DFT results

[HSE06] N_O near the a-HfO₂/a-InGa₃Zn₂O₈ interface, 1.5 Å from interface 1 in a-InGa₃Zn₂O₈, coordinated by 2 Ga and 1 Hf (remark: one site in one model; its depth differs with its charge; this method missed its lab check): Fermi contact coupling of 14N at the atom carrying the most spin, charge state +4 = 20.7 MHz
[HSE06] N_O near the a-Al₂O₃/a-In₃GaZn₂O₈ interface, z = 0.1 Å into a-In₃GaZn₂O₈ (z = 0 at interface 1), bonding neighbors: 1 Al, 1 Ga, 1 In (remark: one site in one model; this method missed its lab check): Fermi contact coupling of 14N at the atom carrying the most spin, charge state 0 = 31.0 MHz
[HSE06] substitutional N on the O site plus added H near the a-SiO₂/a-InGaZnO₄ heterointerface (interface model 2), 3.5 Å into the a-InGaZnO₄ from interface 2 (remark: one site in one model; the passivant doesn't stay bonded at the defect; its depth differs with its charge; this method missed its lab check): Fermi contact coupling of 14N at the atom carrying the most spin, charge state +5 = 50.7 MHz
[HSE06] V_Ga close to the coherent Al₀.₅Ga₀.₅N/GaN(0001) heterointerface, Al₀.₅Ga₀.₅N strained to GaN, d = 1.0 Å into Al₀.₅Ga₀.₅N from interface 2, (0001̄) N-face of GaN abutting Al₀.₅Ga₀.₅N, NN: 4 N (remark: one site in one model; the defect moves or rebonds away from this site; this method missed its lab check): Fermi contact coupling of 14N at the atom carrying the most spin, charge state +4 = 28.3 MHz
[HSE06] N_O near the a-HfO₂/a-InGaZn₄O₇ interface, a-HfO₂ side, 5.5 Å from interface 2, site with 4 Hf nearest neighbors (remark: one site in one model; this method missed its lab check): Fermi contact coupling of 14N at the atom carrying the most spin, charge state +2 = 31.9 MHz
[HSE06] Ga-on-Si substitution near the Si₃N₄/polar Al₀.₂₅Ga₀.₇₅N interfaces, 5.0 Å into the amorphous Si3N4 from interface 2, the N face, (000-1), of Al0.25Ga0.75N against Si3N4, at a site bonded to 4 N (remark: one site in one model; this method missed its lab check): Fermi contact coupling of 14N at the atom carrying the most spin, charge state 0 = 21.4 MHz
[HSE06] O vacancy with added N near the amorphous Hf₀.₅Zr₀.₅O₂/amorphous SiO₂ interface, 1.2 Å into the a-Hf₀.₅Zr₀.₅O₂ from interface 1 (remark: one site in one model; the defect moves or rebonds away from this site; this method missed its lab check): Fermi contact coupling of 14N at the atom carrying the most spin, charge state +4 = 12.9 MHz
[HSE06] Ga vacancy near the interface between SiO₂ and GaN(11̄00), 4.3 Å from interface 2 on the GaN side, site with 4 N neighbors (remark: one site in one model; the defect moves or rebonds away from this site; this method missed its lab check): Fermi contact coupling of 14N at the atom carrying the most spin, charge state +4 = 33.6 MHz
[HSE06] interstitial N atom in the vicinity of the SiO₂/Si₃N₄ interface, amorphous Si₃N₄ layer, 5.9 Å away from interface 1, bonded to 3 silicon atom(s) when the charge is +1 and 3 when it is -1 (remark: one site in one model; this method missed its lab check): Fermi contact coupling of 14N at the atom carrying the most spin, charge state 0 = 25.0 MHz
[HSE06] N on O's site near the interface of amorphous Al2O3 on amorphous InGaZnO4, 0.4 Å into the amorphous Al2O3 from interface 2, at a site bonded to 2 Al + 2 In (remark: one site in one model; this method missed its lab check): Fermi contact coupling of 14N at the atom carrying the most spin, charge state +2 = 26.9 MHz
[HSE06] Al vacancy near the interface of Al₀.₂₅Ga₀.₇₅N strained in-plane to the GaN(0001) lattice, 4.2 Å into Al₀.₂₅Ga₀.₇₅N from interface 1, Ga-face (0001) GaN against Al₀.₂₅Ga₀.₇₅N, site bonded to 4 N (remark: one site in one model; this method missed its lab check): Fermi contact coupling of 14N at the atom carrying the most spin, charge state 0 = 12.8 MHz
[HSE06] O vacancy with added N near the interface of amorphous Al₂O₃ on ZnO(112̄0), 0.5 Å into the a-Al₂O₃ from interface 1 (remark: one site in one model; this method missed its lab check): Fermi contact coupling of 14N at the atom carrying the most spin, charge state 0 = 25.4 MHz
[HSE06] Ga vacancy near the interface between Al₂SiO₅ and GaN(0001), d = 6.1 Å from interface 1 into GaN, (0001) Ga-face of GaN abutting Al₂SiO₅, NN: 4 N (remark: one site in one model; the defect moves or rebonds away from this site; this method missed its lab check): Fermi contact coupling of 14N at the atom carrying the most spin, charge state +4 = 33.5 MHz